Computed values

* monoclinic rubidium silver chloride (Rb2AgCl7) (C2/m, monoclinic), (010)-oriented surface, 10.3 Å thick layer: DFT (LDA) conduction band minimum below the vacuum level 6.3 eV
* hafnium boride (HfB2), (10-11) surface slab, approximately 15 Å thick, with V on the outermost Hf sites: N12 theoretical band-gap energy 0.0 eV
* KICl2 (C2/c), neutral Cl vacancy, 32-atom cell: HSE12 theoretical energy separation between the highest filled and lowest empty states 2.417 eV, total spin magnetic moment of the cell 1 μB, maximum spin magnetic moment on a single atom 0.486 μB
* triclinic Cu2ZrSSeTe (P-1, triclinic), neutral Cu_S, 24-site supercell: DFT (PBEsol) (remark: doubtful) total spin magnetic moment of the cell 0.194 μB, maximum spin magnetic moment on a single atom 0.030 μB
* indium sulfide (In2S3), Br_S (site 3 of 3) in a sheet, 1 in every 12 substituted: HSE12 theoretical maximum bandgap in the neighbourhood of the Fermi energy 2.676 eV, theoretical energy separation between the highest filled and lowest empty states 0.000 eV
* monoclinic V-Mo compound VMo4 (C2/m, monoclinic), (010)-oriented surface, 4.4 Å thick layer: DFT (r2SCAN) workfunction 4.5 eV
* rhombohedral magnesium titanium nitride (MgTiN2) (R-3m, rhombohedral), (10-10)-oriented surface, 5.2 Å thick layer: r2SCAN+D3(BJ) surface energy σ 3.4 J/m^2
* tetragonal Ca-La-Cu compound CaLa2Cu3 (P4/mmm, tetragonal): DFT (r2SCAN) lattice parameter along the a axis 3.605 angstrom, c 10.92 angstrom, calculated density 5.951 g/cm3, avg. NN distance rNN 3.110 angstrom, closest atom–atom distance 3.087 angstrom
* tetragonal U-Ir-Sn compound U2Ir2Sn (P4/mbm, tetragonal), (100)-oriented surface, 11.4 Å thick layer: PBEsol+SOC (remark: doubtful) total magnetic moment per atom 0.4 μB/atom
* trigonal hafnium zirconium tantalum nitride (HfZr2Ta3N6) (P3m1, trigonal), Na_Ta (site 1 of 3), 1 in every 12 substituted: r2SCAN+SOC DOS within ~0.4 eV of EF 0.255 states/eV per atom
* orthorhombic Ag3SiTe4 (Pmn2_1, orthorhombic): MACE-MPA-0 (machine-learned potential) (remark: without LO-TO splitting) highest optical phonon frequency at Γ 308 1/cm
* monoclinic Sc-Au-Zn compound Sc2Au2Zn3 (C2/m, monoclinic): PET-OMAD-S (machine-learned potential) formation energy per atom -0.5 eV per atom
* rock salt SrPo: HISS+SOC theoretical band-gap energy 1.6 eV
* monoclinic InGa2PSb2 (Cm, monoclinic): hybrid DFT (HSE06) theoretical minimum direct energy gap 0.517 eV
* monoclinic calcium silver fluoride (Ca3Ag2F8) (P2/m, monoclinic): SevenNet-0 (machine-learned potential) cell volume per atom 19 A^3/atom
* Ag2Cr2SiS6 (C2/m), (010) surface, 15.4 Å film: WC (remark: not the ground state) conduction band minimum below the vacuum level 4.6 eV